LAK gives SnZrO4 in Pmmm, No. 47 (remark: doubtful: it includes the strain energy of another functional's geometry) a total energy with respect to the I41md-ordered phase of -24.44 meV/atom.